Calculated properties

Within HSE, Al on Ga's site next to a vacancy of Zn in InGaZnO4 (space group P2/m) (Ga and Zn ordered in rows, charge -1, spin 1/2, about C1 symmetry, nucleus: O with 2 Ga at 1.87 to 2.15 Å and 2 Zn at 2.00 to 2.03 Å, 2.54 Å from the atom with the most spin) (remark: this charge is never the stable one) is found to have a principal component of A(¹⁷O) with the smallest absolute value of 2.38 MHz, an intermediate-magnitude principal value of the ¹⁷O hyperfine tensor of 2.58 MHz, a principal component of A(¹⁷O) with the largest absolute value of -35.5 MHz and a core-polarisation term of the isotropic ¹⁷O HFCC of 10.5 MHz.
Within r²SCAN+rVV10, an unsupported (111) nanosheet comprising 5 cationic layers of m-HfO2 (P21/c) (2 H2O(ads) per side per cell, cell area 49 Å²) (remark: not checked against measurements) is found to have a mean surface M–(μ_2-O) bond distance of 2.06 angstrom, an average Bader charge on surface O atoms bonded to 2 cations of -1.31 e, a mean surface M–(μ_3-O) bond distance of 2.12 angstrom, an average Bader charge on surface O atoms bonded to 3 cations of -1.32 e, a mean surface M–(μ_4-O) bond distance of 2.19 angstrom and an average Bader charge on surface O atoms bonded to 4 cations of -1.35 e.
the [Ce(H3SiO4)(OH)(H2O)6]⁺ cation in water (square antiprismatic, doublet, ligand bound by 1 O, protonated at O ×3; ligand, in any protonation state: silicate) was studied in ωB97M-V/SMD//B3LYP-D4 with no outer waters, where its WBI(Ce–O_ligand) equals 0.64, its Ce-OH bond order (Wiberg) equals 0.57, its lowest Ce–O(H2O) WBI equals 0.23 and its greatest Ce–O_w Wiberg index among the water ligands equals 0.27.
the reaction 2 Ni(PF3)4(g) + SiHCl3(g) + H2(g) → Ni2Si(s) + 8 PF3(g) + 3 HCl(g) was studied in rev-vdW-DF2 (remark: this method missed its lab check, putting depositions too far uphill), where its electronic contribution to the reaction energy equals 4.41 eV, its Gibbs free energy of reaction at 200 °C and 1 bar partial pressure of each gas equals -1.29 eV, its Gibbs free energy of reaction at 300 °C and 1 bar partial pressure of each gas equals -2.36 eV and its Gibbs free energy of reaction at 400 °C and 1 bar partial pressure of each gas equals -3.41 eV.
Within B3LYP-D4/C-PCM with no outer waters, aqueous-phase [TaOF3(OH)(H2O)]− (distorted octahedral structure, 2S + 1 = 1) is found to have a maximum harmonic vibrational wavenumber of 3827 cm-1.
Within r²SCAN, a freestanding 1.27-nm-diameter nanowire oriented along the [100] direction of W (tungsten) (space group Im-3m) (25 atoms/cell) is found to have a density of states at the Fermi level of 0.666 states/(eV atom).
Within ωB97X-D3(BJ), gaseous InH2Cl⁻ (doublet, anion of: chlorodihydridoindium) is found to have a zero-point vibrational energy of 0.307 eV.
Within optB88-vdW//rev-vdW-DF2, the reaction CHCHCHCO* → CHCHCH* + CO* on Rh(211) (remark: the same calculation in rev-vdW-DF2 missed its lab check) is found to have a transition-state energy relative to the adsorbed reactant of 0.57 eV.
1,3-diisopropyltriazene adsorbed on bare Cu(111) (adsorbed without dissociation, 0.67/nm²) was studied in vdW-DF2 (remark: the same calculation in r2SCAN+rVV10 missed its lab check), where its E_ad (negative values indicate attraction to the surface) equals -0.87 eV.
Within ωB97X-D3(BJ), the reactant complex of the gas-phase abstraction Pt(MeCp)(CH3)3 + H → Pt(MeCp)(CH2)(CH3)2 + H2 (multiplicity = 2) is found to have an entropy change from the isolated reactants at 298 K and 1 bar of -69.0 J/(mol K), a Hirshfeld charge of the first reactant fragment of -0.02 e and a net spin population on the first reactant fragment of 0.03.
Within r²SCAN+rVV10//rev-vdW-DF2, BO on the Al/Sc-terminated (111) surface of Al3Sc (remark: the same calculation in rev-vdW-DF2 missed its lab check) is found to have an E_form (ref. BH3(g), H2O(g), H2(g)) of -1.58 eV.
the gas-phase bond fission of PCl4 yielding PCl3 + Cl was studied in r²SCAN-D4//ωB97X-D3(BJ) (remark: not checked against measurements), where its D_0 equals 1.23 eV.
Within r²SCAN with spin–orbit coupling + Boltzmann transport with a constant mean free path, Ba2Mg17 (space group R-3m) (r2SCAN structure) (remark: the same calculation in r2SCAN missed its lab check) is found to have an apparent carrier concentration from the magnitude of the mean Hall coefficient at 295 K of 1.36 ×10²² cm⁻³ and a carrier Hall mobility normalised to a mean free path of 1 nm at 295 K of 2.09 cm² V⁻¹ s⁻¹.
Within scalar-relativistic Hartree-Fock, a pair of neutral Cu and Cd atoms in vacuum (lowest electronic state found, classical scattering, repulsive part of the potential, vs. center-of-mass energy) (remark: not checked against measurements) is found to have a momentum-transfer cross section at 100 eV of 4.41 Å², a momentum-transfer cross section at 300 eV of 2.75 Å², a momentum-transfer cross section at 1000 eV of 1.47 Å² and a momentum-transfer cross section at 3000 eV of 0.796 Å².
interstitial H near the a-HfO2/a-In2O3 interface (z = 2.1 Å into a-In2O3 (z = 0 at interface 2), nearest bonded atoms 1 O at q = +1 and 1 In at q = -1, ε_F = ε_VBM of a-In2O3, μ set by molecular H2) was studied in HSE (remark: one site in one model; includes a wider rearrangement of the stack; not converged with the cell's size; its depth differs with its charge; not checked against measurements), where its formation energy for a defect charge of -1 equals 4.04 eV.
Within HISS, missing oxygen atom in amorphous Ga-Zn oxide with an Ga-to-Zn atomic ratio of 2:1 (average of all samples) (remark: a learned potential made the glass; not checked against measurements) is found to have a migration energy for long-range transport measured from the global-minimum site, charge state +2 of 1.89 eV.
(La, Nb):ZrO2, antipolar orthorhombic Pbca, La/(all cations) = 3.12%, Nb/(all cations) = 3.12% (relaxed lattice parameters and positions (zero stress), one Zr30LaNbO64 SQS, no configurational averaging) was studied in r²SCAN+rVV10 (remark: not checked against measurements), where its ΔE vs. Pca2_1 equals -14.4 meV per formula unit.
The etch step *IrCl2 + *Cl → IrCl3(g) (the Ir is an adatom, and takes Cl from the terrace) on Ir(111) with 1.0 Cl per nm² on its terrace (1.02 nm² cell) was studied in r²SCAN+rVV10 (remark: a structure isn't fully relaxed; other bonds change too), where its vibrational zero-point correction to ΔE‡, relative to the first structure on the path equals -0.01 eV.
Within r²SCAN+rVV10, 2,2,6,6-tetramethyl-3,5-heptanedione (enol) adsorbed on bare Ru(0001) (1.57 nm² cell) is found to have a μ_cell(after adsorption) − μ_cell(before adsorption), positive for the positive end outward of 0.88 e Å, a Φ(with adsorbate) − Φ(without adsorbate) of -1.04 eV, a zero-point energy (ZPE) contribution to the adsorption energy of -0.15 eV and a harmonic adsorption entropy at 250 °C and 1 bar of -236 J/(mol K).
Within a mean-field microkinetic model on RPBE//rev-vdW-DF2 (worse than guessing on published processes), thermal ALD of CoAl on Al/Co-terminated CoAl(110) using Co(CH2CHCH2)(CO)3, Al(CH3)2Cl and H2 in sequence (doses: 10 Pa for 2 s then 100 Pa for 10 s then 100 Pa for 10 s, with 5 s purges) (remark: this model missed its lab check; growth from the precursor alone may be false; the model has no sink for the precursor's carbon, so any that stays limits growth; no growth of CoAl, with solid C favoured; that may be false, as this functional puts deposition too far uphill) is found to have a net Al GPC at 100 °C of 0.00 atoms/nm² and a net Co GPC at 100 °C of 0.00 atoms/nm².
Within PBEsol + Boltzmann transport with a constant mean free path, LuPd2Si2 (space group I4/mmm) (r2SCAN structure) (remark: not checked against measurements) is found to have a transverse orbital magnetoresistance Δρ/ρ at Bλ = 100 T nm (averaged over three axes) of 0.77 %, a transverse orbital magnetoresistance Δρ/ρ at Bλ = 1000 T nm (averaged over three axes) of 27 %, a longitudinal orbital MR (three-axis average, field × mean free path = 100 T nm) of 0.34 % and a longitudinal orbital MR (three-axis average, field × mean free path = 1000 T nm) of 13 %.
the bond scission of adsorbed CH3CH(CH2)NC(CH3)O that gives CH3CH(CH)NC(CH3)O* and H* on cobalt (0001) was studied in rev-vdW-DF2 (remark: this method missed its lab check), where its transition-state energy relative to the adsorbed reactant equals 0.47 eV.
An In atom (bonded to 6 O at 2.13 to 2.27 Å) in amorphous In-Ga-Zn-O (In:Ga:Zn = 3:1:1) (quenched sample no. 3, free of defects) was studied in r²SCAN with semicore states (remark: such values missed their lab check, which had only other elements; a learned potential made the glass), where its ¹¹⁵In NMR quadrupolar coupling parameter C_Q equals -106 MHz.
Within r²SCAN+rVV10, a Pca2_1 Hf0.5Zr0.5O2 (111) slab in vacuum (5 cation layers) (polar along c, Hf and Zr ordered in alternate layers, after adsorption of 1 HCl on each face of the 45 Å² cell) (remark: not checked against measurements) is found to have a layer-averaged bond length for cation layer 1 (layer 1 at the positive polar face) of 2.134 angstrom, a layer-averaged bond length for cation layer 2 (layer 1 at the positive polar face) of 2.132 angstrom, a layer-averaged bond length for cation layer 3 (layer 1 at the positive polar face) of 2.128 angstrom, a layer-averaged bond length for cation layer 4 (layer 1 at the positive polar face) of 2.128 angstrom and a layer-averaged bond length for cation layer 5 (layer 1 at the positive polar face) of 2.140 angstrom.
HCN* → CH* + N* on Al/Ir-terminated IrAl(110) was studied in r²SCAN+rVV10//rev-vdW-DF2 (remark: not checked against measurements), where its reaction energy with each species adsorbed separately equals 0.42 eV.
Within transition-state theory on optB88-vdW//r²SCAN+rVV10, Mo(CO)6 adsorbed on a full inhibitor layer of butanoic acid (bound by nPrCOOH + OH* → C4H7O2* + H2O; 4.5 per nm²) on amorphous Al2O3 film surface with an areal OH density of 7.2/nm² (1.11 nm² slab cell, gas phase at 10 Pa) (remark: not checked against measurements; one patch of a glass that a learned potential made; the slab has a lower form; with estimated vibrations) is found to have a log10 θ_eq of the intact molecule at 250 °C, neglecting reactions of -7.2.
Within rev-vdW-DF2 on r²SCAN+rVV10 geometries, Hf single atom + V_Se(top) + V_Se(bottom), same column, in free-standing 1H-WSe2 monolayer (remark: the same calculation in r2SCAN+rVV10 missed its lab check) is found to have an E_bind at the most favourable binding site, free-atom reference, positive when bound of 5.54 eV, a penetration transition-state energy vs. free atom of -2.49 eV, an energy at the most stable site relative to an adatom on the pristine sheet of -3.90 eV and an energy relative to an adatom on the pristine sheet at the transition state for passing through of -0.84 eV.
the reaction Si3H8* → SiH3SiH2SiH2* + H* on Sc/Si-terminated ScSi(010) (axes c < a < b) was studied in harmonic transition-state theory on optB88-vdW//rev-vdW-DF2 (remark: the same calculation in rev-vdW-DF2 missed its lab check on barriers; the program warned about an electronic state; it probably has a faster way to split), where its lg(k_rev/s⁻¹) at 300 °C, site-normalised, unit coverages equals 8.5.
Within DD-r²SCAN, the vacancy–silicon complex (V_Al–Si_Al) in AlN (aluminum nitride) (minimum-energy configuration at every charge state) (remark: not checked against measurements) is found to have a lowest principal value of the force dipole tensor at defect charge q = -2, Fermi level at the top of the valence band (positive when it dilates the crystal) of -13.4 eV, an intermediate principal component of the defect elastic dipole in charge state -2, Fermi energy at the valence-band maximum, positive for a defect that expands the host of 10.5 eV and a largest principal elastic dipole component, q = -2, Fermi level referenced to and set at the VBM (positive sign for lattice dilation) of 13.6 eV.
An O atom (bonded to 2 Ga and 1 Zn at 1.80 to 2.01 Å) in amorphous In-Ga-Zn-O (In:Ga:Zn = 2:2:1) (quenched sample no. 4, free of defects) was studied in LAK on r²SCAN geometries (remark: such values missed their lab check; a learned potential made the glass; the sign means little, as η is near 1), where its ¹⁷O NMR quadrupolar coupling parameter C_Q equals -3.37 MHz.
Nitrogen in an interstitial position (N_i) in Nb (niobium) (space group Im-3m) (most favorable site, N 6-fold coordinated to Nb, μ_N referenced to NH3 consumed and H2 formed) was studied in r²SCAN (remark: this method missed its lab check on heats of solution), where its E_sol (no ZPE) equals -1.86 eV and its heat of solution with zero-point correction equals -2.28 eV.
the aqueous cleavage of the Si-O bond of Si(OSiH3)2(OH)-OSiH3 (a cluster model of SiO2) by HF (3 further explicit waters, etchant at 1 mol/L, associative path) was studied in B3LYP-D4/C-PCM (remark: this method missed its lab check), where its Gibbs free energy at 25 °C of the upper point relative to the lower point (points taken from the ωB97M-V barrier) equals 69.2 kJ/mol.